Computed values

Pd₅Pt (P6̄2m) (at the lattice parameters of Pd₅Ni) was studied in EAM (force field), where its isotropic shear modulus μ (Hill approximation) equals 64.21 GPa, its aggregate Young's modulus Y (VRH) equals 176.9 GPa, its elastic constant C11 equals 357.1 GPa, its elastic constant C12 equals 219.0 GPa, its elastic constant C13 equals 171.3 GPa and its elastic constant C33 equals 343.3 GPa.
Within HSE06, ditantalum nitride (Ta₂N) (P3̄1m) is found to have a calculated bandgap energy of 0.00 eV. In experiments on Ta2N (hexagonal, P63/mmc), the band gap is 0 eV (metallic, no gap).
Within HISS, Pt₇Co (Fm3̄m) (at the lattice parameters of Ru₇Co) is found to have an average DOS within approximately ±0.2 eV of the Fermi level of 0.393 states/eV per atom, a spin polarization near the Fermi level of -3.33 % and a largest local magnetic moment (spin contribution) of 2.433 Bohr magnetons.
α-NiMoO4 (C2/m) (+2.4% biaxial strain in the (100) plane, other dimensions held) was studied in r2SCAN+rVV10 (remark: doubtful), where its conduction-band effective mass equals 1.93 mₑ.
Within optPBE-vdW, lead monoxide (PbO) (Fm3̄m) (at the lattice parameters of BaO) is found to have an aggregate compressional wave velocity V_P of 2.823 km/s, a polycrystalline transverse sound velocity of 1.640 km/s and a θ_D from elastic constants of 194.3 K.
Within HSE06, ZnN (F4̄3m) is found to have a calculated bandgap energy of 0.00 eV.
Within r2SCAN+rVV10, boron selenide (B₂Se₃) (P3₁21) is found to have a direction-averaged hole mass m_h (harmonic mean) of 1.650 mₑ.
Within r2SCAN, BeCu3Te4 (P-43m) is found to have a D_calc of 6.066 g/cm³, a mean NN distance of 2.463 Å, a cell length a of 5.793 Å and an average distance from the Te site to its 4 nearest neighbors of 2.509 Å.
yttrium sesquiselenide (Y₂Se₃) (Ia3̄) was studied in MACE-MPA-0 (machine-learned potential), where its heat of formation equals -1.89 eV/atom.
Cs₂RbCd₁₂As₉ (Cmmm) was studied in PBEsol, where its heat of formation equals -0.22 eV/atom.
Within MACE-MPA-0 (machine-learned potential), Ag₃InSn₂ (P6/mmm) is found to have an elastic constant C44 of 5.24 GPa, a ν_H of 0.401, an aggregate compressional wave velocity V_P of 2.811 km/s, a polycrystalline transverse sound velocity of 1.141 km/s and a θ_D from elastic constants of 132.0 K.
Ti₂CrIr₂NiGa₂ (P4̄m2) was studied in r2SCAN (remark: doubtful), where its incompressibility equals 197 GPa.
Pd₃Co (P6₃/mmc) ((0001)-plane biaxial strain: -0.75%) was studied in mBEEF, where its total magnetic moment per atom equals 0.80 Bohr magnetons per atom. Experimentally, unstrained Pd3Co (phase not stated) has a saturation moment per atom of 0.84 μB.
magnesium tin nitride (MgSnN₂) (R3̄m) was studied in SevenNet-0 (machine-learned potential), where its incompressibility equals 189 GPa.
Within PBEsol+SOC, americium tribromide (AmBr₃) (P6₃/m) is found to have a largest local magnetic moment (spin contribution) of 5.722 Bohr magnetons and a highest atom-resolved orbital moment m_L in absolute value of 1.623 Bohr magnetons.
SbTeSe₄ (C2/c) ((001)-plane biaxial strain: +0.75%) was studied in r2SCAN+D3(BJ), where its atomic volume equals 27.1 Å³/atom.